First-principles data

Al(N(CH3)2)(acac) adsorbed on Al/Co-terminated CoAl(110), acac: acetylacetonate by rev-vdW-DF2 => Al–N bond length in the adsorbate 1.93 Å, C–N bond length in the adsorbate 1.48 Å